- bare Cu(111) vs. a-TiO2 (4.1 OH/nm²), initial uptake of HfCl4 with no inhibitor, precursor pressure of 10 Pa: transition-state theory on rev-vdW-DF2//r2SCAN+rVV10 (no better than guessing on published processes) (remark: this method missed its lab check on sticking probabilities; first steps on ideal surfaces, not a film's selectivity; one patch of a glass that a learned potential made; the limits are for a further step that takes 1 s or no time; this approach missed its lab check on selectivity; uptake on TiO2 may be too high) log10 uptake-rate ratio, Cu(111) over TiO2, at 150 °C (lower bound) -8.8, log10 uptake-rate ratio, Cu(111) over TiO2, at 250 °C (lower bound) -10.2, log10 uptake-rate ratio, Cu(111) over TiO2, at 350 °C (lower bound) -11.1, upper bound for the uptake rate on Cu(111) relative to that on TiO2, as log10, at 150 °C 0.0, upper bound for the uptake rate on Cu(111) relative to that on TiO2, as log10, at 250 °C 0.0, upper bound for the uptake rate on Cu(111) relative to that on TiO2, as log10, at 350 °C -0.1
- splitting of Zn(OH)(H2O)2-OZn(OH)(H2O)2 at the Zn-O linkage by aqueous HF etchant (cluster model for IGZO, ITO and other In, Ga, Zn or Sn oxides), explicit solvation by 3 further H2O, 1 mol dm⁻³ etchant, mechanism in which the metal first coordinates the new ligand: LC-ωPBE-D3(BJ)/SMD//B3LYP-D4 (remark: this method missed its lab check; the change with temperature is unreliable; the metal has fewer neighbors than in many solids, so may react far more easily than its film; the metal may hold too few waters; ωB97M-V's barriers on metals are below measured ones; forms with a further bridge, which can be much lower, were left out) log10 of the pseudo-first-order Eyring rate constant per bond in s⁻¹ at 80 °C and 1 mol/L etchant 6.9
- unmodified copper (100), ordered monolayer of the phosphonic acid C12H27O3P (R-PO(OH)2 → RPO3* + H2, R = dodecyl): BEEF-vdW on rev-vdW-DF2 geometries (remark: not checked against measurements; a small difference, which magnifies errors) ΔE_rxn per additional molecule for a coverage change from 3.94 to 4.51 nm⁻² (exothermic if negative) 1.2 eV, ΔE_rxn per additional molecule for a coverage change from 4.51 to 5.26 nm⁻² (exothermic if negative) 5.6 eV
- Σ11 (7 7 10)/(1 1 14)[1-10] asymmetric tilt grain boundary in bcc Mo: r2SCAN (remark: not checked against measurements) W_sep 4.53 J m⁻²
- gaseous RuH(CO), name: carbonylhydridoruthenium: B2GP-PLYP-D3(BJ)//ωB97X-D3(BJ) (remark: not checked against measurements; a ground state's spin is unsure; spin-contaminated) adiabatic EA 1.04 eV, vertical detachment energy (VDE) of the anion 2.00 eV
- amorphous indium gallium oxide with an atomic In:Ga ratio of 1:1, O atom (neighbours Ga at 1.89 Å (which has 5 O), In at 2.13 Å (5 O), In at 2.21 Å (6 O); 2.94 Å from the defect) at an O vacancy (charge +1; the missing O was bonded to 3 In and 1 Ga; nearest metals Ga at 1.8 Å, In at 2.3 Å, In at 2.6 Å, In at 2.7 Å and Ga at 3.6 Å): HSE06 on r2SCAN geometries (remark: a learned potential made the glass; this form is never the stable one in HSE06) s-like net spin within the atom's PAW radius 0.006 electrons, p-projected spin density integrated over the atomic PAW sphere 0.047 electrons
- SiOCH model surface of methylated a-SiO2 (2.8 Si-CH3/nm², 1.4 OH/nm²), bis(diethylamino)silane adsorbed on a full inhibitor layer of (dimethylamino)trimethylsilane (bound by SiMe3(NMe2) + H* → SiC3H9* + C2H7N; 0.7 per nm²), 1.45 nm² surface unit cell, gas-phase pressure of 10 Pa: transition-state theory on r2SCAN+rVV10 (remark: not checked against measurements; one patch of a glass that a learned potential made; the slab may have a lower form; with estimated vibrations) log10 θ_mol,eq (fractional, non-reactive) at 250 °C -8.4
- gas-phase negative ion formation via e⁻ + GeH3F → GeH2F + H⁻: r2SCAN-D4//ωB97X-D3(BJ) (remark: not checked against measurements) minimum energy thermochemically required for the reaction at 0 K 2.77 eV